DFT results

BaCdOPo [P6₃mc, No. 186] was studied in HSE06, where its calculated band gap equals 1.46 eV.